First-principles data

When SrPd2SnP (I4mm) is calculated with PBEsol, the enthalpy of formation is -0.80 eV atom⁻¹. We ran LDA on MgZn3Si4As8 (P1) (remark: doubtful: it includes the strain energy of another functional's geometry) and found that its enthalpy of formation is -0.18 eV atom⁻¹. We ran MACE-MPA-0 (machine-learned potential) on CdZn4O5 (I-4m2) and found that its enthalpy of formation is -1.47 eV atom⁻¹. When BeSeO4 (beryllium selenate) (I-4) is calculated with RPA@r2SCAN, the enthalpy of formation is -1.50 eV atom⁻¹. When BeSeO4 (phase not stated) is measured, the formation enthalpy is -890.36 kJ/mol (298.15 K). When In2Al5As4Bi3 (R3m) is calculated with optB88-vdW (remark: doubtful: it includes the strain energy of another functional's geometry), the enthalpy of formation is -0.19 eV atom⁻¹. We ran r2SCAN on ordered CdSn0.5Si0.5Sb2 (I-4) and found that its enthalpy of formation is -0.04 eV atom⁻¹. We ran HSE06 on Y2SiTe (I41/amd) (remark: doubtful: it includes the strain energy of another functional's geometry) and found that its enthalpy of formation is -1.26 eV atom⁻¹. We ran HSE06 on TiTe2 (titanium ditelluride) (P63mc) (remark: doubtful: it includes the strain energy of another functional's geometry) and found that its enthalpy of formation is -0.84 eV atom⁻¹. Experimentally, TiTe2 (P-3m1) has a formation enthalpy of -50.9 kcal/mol. We ran PBEsol on HfTiOS (P63mc) and found that its enthalpy of formation is -1.88 eV atom⁻¹. We ran PBEsol on Sc3SnTe2 (Immm) and found that its enthalpy of formation is -1.04 eV atom⁻¹. We ran PBEsol on ordered In0.8Ga0.2P0.2Sb0.8 (R3m) and found that its enthalpy of formation is -0.03 eV atom⁻¹. We ran PET-OMat-S (machine-learned potential) on ordered In0.2Ga0.8As0.4Sb0.6 (R3m) and found that its enthalpy of formation is -0.18 eV atom⁻¹. When KCaP (P-62m) is calculated with PBEsol, the enthalpy of formation is -0.49 eV atom⁻¹. We ran rev-vdW-DF2 on KSnF3 (potassium trifluorostannate(II)) (P21/m) (remark: doubtful: it includes the strain energy of another functional's geometry) and found that its enthalpy of formation is -2.64 eV atom⁻¹. When BaScGeF (P4/nmm) is calculated with PBEsol, the enthalpy of formation is -1.86 eV atom⁻¹. When In3Ga2N4As (R3m) is calculated with r2SCAN+SOC, the enthalpy of formation is -0.15 eV atom⁻¹.